With r2SCAN+D3(BJ), we obtain for Se-site S (site 2 of 2) in hexagonal aluminum monoselenide (P$\bar{6}$m2) (on 1 of 16 sublattice sites) a calculated widest band gap in the vicinity of the Fermi level of 1.535 eV and a calculated E$_{LUMO}$ − E$_{HOMO}$ of 1.535 eV.
Calculations on neutral S on the Se site (site 2 of 2) in trigonal InGa$_3$Se$_2$S$_2$ (P3m1) (32-site supercell) with PBE0@PBE yield a calculated widest band gap in the vicinity of the Fermi level of 2.374 eV and a calculated E$_{LUMO}$ − E$_{HOMO}$ of 2.374 eV.
Calculations on a neutral Cl vacancy defect in cubic antiperovskite lithium oxychloride (40-site supercell) with DFT (r2SCAN) yield a calculated widest band gap in the vicinity of the Fermi level of 2.510 eV and a calculated E$_{LUMO}$ − E$_{HOMO}$ of 0.665 eV.
Calculations on ThPdSn (F-43m) with r2SCAN+rVV10 yield a calculated widest band gap in the vicinity of the Fermi level of 0.430 eV and a calculated E$_{LUMO}$ − E$_{HOMO}$ of 0.430 eV.